Si (Fd-3m), interstitial Ca at the 90° Shockley partial, Burgers vector 1/6⟨112⟩, line along ⟨110⟩, glide plane (111), core structure: glide set, with the single-period reconstruction, one defect per 15.4 Å of line; DFT (r2SCAN) (remark: this method missed its lab check; the clean core has a lower form, which was corrected for); binding energy to the dislocation (positive if they attract, Fermi level 0.08 eV above the valence band): 2.10 eV; binding energy to the dislocation (positive if they attract, Fermi level 0.59 eV above the valence band): 2.19 eV
GaAs (F-43m), As on Ga's site at the As core of the Frank partial of vacancy type, Burgers vector 1/3⟨111⟩, line along ⟨110⟩, fault plane (111), lowest core structure found, one defect per 16.0 Å of line; DFT (r2SCAN) (remark: this method missed its lab check in Si; the clean core has a lower form, which was corrected for); binding energy to the dislocation (positive if they attract, Fermi level at mid-gap, charge 0 at the core and +1 in the bulk): 1.41 eV; binding energy to the dislocation (positive if they attract, charge +1): 0.98 eV; binding energy to the dislocation (positive if they attract, charge 0): 1.54 eV
SiC (P6₃mc), substitutional N on the C site at the Si core of the basal 90° Shockley partial dislocation, 4H polytype, Burgers vector 1/3⟨1-100⟩, line along ⟨11-20⟩, glide plane (0001), core structure: glide set, with the single-period reconstruction, one defect per 12.3 Å of line; dielectric-dependent r²SCAN hybrid on r²SCAN geometries (remark: the same calculation in r2SCAN missed its lab check in Si; the clean core has a lower form, which was corrected for); binding energy to the dislocation (positive if they attract, charge +1): 0.27 eV
InP (F-43m), Cu on In's site at the P core of the 30° Shockley partial, Burgers vector 1/6⟨112⟩, line along ⟨110⟩, glide plane (111), core structure: glide set, with its core atoms paired along the line, one defect per 16.7 Å of line; HSE06 on r²SCAN geometries (remark: the same calculation in r2SCAN missed its lab check in Si; includes the potential of a charged line, which depends on the cell); binding energy to the dislocation (positive if they attract, Fermi level 0.55 eV above the valence band): 0.70 eV; binding energy to the dislocation (positive if they attract, Fermi level 1.29 eV above the valence band): 0.48 eV